Calculated properties

A neutral Sc vacancy (site 1 of 5) in Y3Sc5N8 in Cm (32-atom cell, from the pure elements) was studied in DFT-PBEsol, where its defect formation energy equals 9.65 eV.
Within DFT-r2SCAN, the neutral La vacancy (V_La) in Ru₂LaSrSi₂ in No. 99 (24-atom cell, from the pure elements) is found to have a defect formation energy of 2.68 eV.
The neutral Sb vacancy (V_Sb) (site 4 of 8) in ordered In₀.₈₇₅Al₀.₁₂₅Sb in No. 1 (32-atom cell, from the pure elements) was studied in DFT-PBEsol (remark: doubtful), where its defect formation energy equals 2.51 eV.
A neutral O self-interstitial (Oᵢ) in ScLaGe₂O₇ in No. 5 (33-atom cell, from the pure elements) was studied in r2SCAN+rVV10, where its defect formation energy equals 1.19 eV.
A neutral Pd vacancy (site 6 of 7) in Pd14ZnAs in Amm2 (32-atom cell, from the pure elements) was studied in PET-OMAD-S (machine-learned potential), where its defect formation energy equals 1.07 eV.
Within DFT-HSE06, a neutral C interstitial in Nb8Rh in I4/mmm (27-atom cell, Rh-rich) (remark: doubtful: it includes the strain energy of another functional's geometry) is found to have a defect formation energy of -0.74 eV.
Within PET-OMat-S (machine-learned potential), neutral antisite Ni on the Mo sublattice (Ni_Mo) in NiMoB₂ in No. 62 (32-atom cell, from the pure elements) is found to have a defect formation energy of 1.63 eV.
Within DFT-HSE06, the neutral Au vacancy (V_Au) (10-fold site) in Sn₂CuAu₈ in No. 71 (33-atom cell, from the pure elements) (remark: doubtful: it includes the strain energy of another functional's geometry) is found to have a defect formation energy of 0.76 eV.
Neutral N in an interstitial position (Nᵢ) in Rh₅NbSi in No. 123 (28-atom cell, from the pure elements) was studied in DFT-PBEsol, where its defect formation energy equals 0.27 eV.
Within vdW-DF-cx, a neutral Cu self-interstitial (Cuᵢ) in CuRb₂F₅ in No. 123 (32-atom cell, from the pure elements) (remark: doubtful: it includes the strain energy of another functional's geometry) is found to have a defect formation energy of -2.34 eV.
Within revTPSS, the neutral Pa vacancy (V_Pa) in Pa₃P₄ in No. 220 (28-atom cell, Pa-rich) (remark: doubtful: it includes the strain energy of another functional's geometry) is found to have a defect formation energy of 4.41 eV.
A neutral Cu interstitial in MnAt2 in C2/m (36-atom cell, At-rich) was studied in BEEF-vdW (remark: doubtful), where its defect formation energy equals 2.03 eV.
Within PET-MAD-S 1.6 (machine-learned potential), a neutral Si vacancy in Ge5Si2 in Imma (28-atom cell, Si-rich) (remark: doubtful: a label or description may not fit the structure that was computed) is found to have a defect formation energy of 2.56 eV.
Within r2SCAN+rVV10, neutral H in an interstitial position (Hᵢ) in Al₇Mg₂Ba₃ in No. 12 (36-atom cell, from the pure elements) is found to have a defect formation energy of 0.03 eV.
Within DFT-HSE06, the neutral H vacancy (V_H) (site 7 of 11) in Sc₄H₁₁F in No. 8 (32-atom cell, from the pure elements) (remark: doubtful: it includes the strain energy of another functional's geometry) is found to have a defect formation energy of 0.39 eV.
Within DFT-HSE06, a neutral Pd vacancy in BaSrPd2Zn2 in P-3m1 (24-atom cell, from the pure elements) (remark: doubtful: it includes the strain energy of another functional's geometry) is found to have a defect formation energy of 1.74 eV.
Within TM, the neutral At vacancy (V_At) in TlAt in No. 225 (32-atom cell, Tl-rich) (remark: doubtful: it includes the strain energy of another functional's geometry) is found to have a defect formation energy of 1.43 eV.
Within mBEEF, the neutral Ti vacancy (V_Ti) in Ti₂La₂O₇ in No. 12 (33-atom cell, from the pure elements) (remark: doubtful: it includes the strain energy of another functional's geometry) is found to have a defect formation energy of 13.57 eV.
Neutral O in an interstitial position (Oᵢ) in Al₃AgAu₄Ca₂ in No. 115 (30-atom cell, from the pure elements) was studied in SevenNet-l3i5 (machine-learned potential), where its defect formation energy equals -3.06 eV.
A neutral P self-interstitial (Pᵢ) in TaP in No. 109 (36-atom cell, P-rich) was studied in DFT-PBEsol (remark: doubtful), where its defect formation energy equals 3.86 eV.
Within r2SCAN+SOC, a neutral Sn vacancy in Ba2SnBi2 in P4/mbm (30-atom cell, from the pure elements) (remark: doubtful: it includes the strain energy of another functional's geometry) is found to have a defect formation energy of 0.18 eV.
Neutral antisite Pd on the Mn sublattice (Pd_Mn) in BiPd₅Mn in No. 123 (28-atom cell, from the pure elements) was studied in SevenNet-0 (machine-learned potential), where its defect formation energy equals 0.61 eV.
Within DFT-PBEsol, the neutral Nb vacancy (V_Nb) (next to 3 Al, 3 Co, 9 Fe and 1 Nb) in AlCoFe₇Nb₃ in No. 156 (36-atom cell, from the pure elements) (remark: not the ground state) is found to have a defect formation energy of 3.51 eV.
A neutral Sn self-interstitial (Snᵢ) in ordered Sn₀.₁₂₅Ge₀.₈₁₂₅Si₀.₀₆₂₅ in No. 8 (32-atom cell, from the pure elements) was studied in DFT-HSE06 (remark: doubtful: it includes the strain energy of another functional's geometry), where its defect formation energy equals 3.81 eV.